First-principles data

When Bi<sub>2</sub>MnPdO<sub>6</sub> (R3) is calculated with r2SCAN+U and HSE06, the maximum longitudinal piezoelectric modulus e is 3.25 C m⁻², the longitudinal piezoelectric d constant maximised over direction is 30.4 pC/N, the largest piezoelectric shear constant d is 55.6 pC/N, the abs(d<sub>h</sub>) is 21.2 pC/N, the maximum longitudinal piezoelectric voltage coefficient is 65.3 mV m/N and the maximum k_t² is 16.9 %.

We ran DFT (r2SCAN) on CaAl<sub>2</sub>Sb<sub>2</sub>O<sub>7</sub> (R32) and found that its maximum longitudinal piezoelectric modulus e is 0.08 C m⁻², its longitudinal piezoelectric d constant maximised over direction is 1.0 pC/N, its largest piezoelectric shear constant d is 5.1 pC/N, its abs(d<sub>h</sub>) is 0.0 pC/N, its maximum longitudinal piezoelectric voltage coefficient is 12.2 mV m/N and its maximum k_t² is 0.1 %.